Computed values

* monoclinic HfO2 [P21/c], Al on Hf's site next to Ca on Hf's site: HSE06 (remark: the host may rearrange around Al_Hf–Ca_Hf(0); the host may rearrange around Ca_Hf(0)) complex binding energy (positive if bound) for neutral defects 1.18 eV
* monoclinic zirconia, vacancy–Si defect pair (V_O–Si_Zr): r2SCAN complex binding energy (positive if bound) for Si_Zr[0] + V_O[2+] → (Si_Zr-V_O)[2+] 1.14 eV, complex binding energy (positive if bound) for Si_Zr[0] + V_O[0] → (Si_Zr-V_O)[0] 0.69 eV, complex binding energy (positive if bound) for Si_Zr[−] + V_O[0] → (Si_Zr-V_O)[−] 0.94 eV